Simulation summary

compound; space group; case; functional; remark; result
rutile TiO2 with 2 Al_Ti and 1 V_O per 8-f.u. cell; -; lowest arrangement found, (001) film clamped to the lattice of RuO2, space group Cm, the ideal rutile cell's axes a ≤ b; DFT-PBEsol; "not checked against measurements; the film keeps a shear from its dopants' order"; "lattice constant a 4.467 Å; lattice constant b 4.467 Å; lattice constant c 2.986 Å"
pristine m-HfO2(-111) surface; -; band of the symmetric Mo-F stretch of F bonded to Mo (one mode per cell) at the reacting site after the step MoF6 → MoF5* + F*, 1.3 nm² cell; DFT-PBEsol; "not checked against measurements; other bonds also changed, which the equation doesn't show; the product may have lower forms"; infrared intensity (per cell, field normal to the surface) 67 km/mol
wurtzite AlN; P6_3mc, #186; Ti replacing Al (Ti_Al), charge 0, spin 1/2, about Cs symmetry, nucleus: Ti with 4 N at 1.96 to 2.06 Å, part of the defect and with the most spin; DFT-HSE06; -; "net spin on the atom (in its Voronoi cell) 0.872 electrons; net s spin on the atom (in its PAW sphere) 0.007 electrons; net p spin on the atom (in its PAW sphere) 0.006 electrons; net d spin on the atom (in its PAW sphere) 0.829 electrons"
amorphous mixed oxide of indium, gallium and zinc in the atomic proportions 5:1:6; -; "O atom (neighbours Zn at 1.90 Å (which has 3 O), Zn at 1.91 Å (3 O), Zn at 1.98 Å (5 O), In at 2.23 Å (5 O); 3.08 Å from the defect) at an O vacancy (charge +2; the missing O was bonded to 4 Zn; nearest metals Zn at 2.5 Å, Zn at 2.6 Å, Zn at 2.6 Å, Zn at 2.9 Å and Zn at 3.0 Å)"; LAK on r²SCAN geometries; "such values missed their lab check; a learned potential made the glass; the sign means little, as η is near 1"; "quadrupole coupling C_Q of ¹⁷O 1.82 MHz; field-gradient asymmetry η 0.79"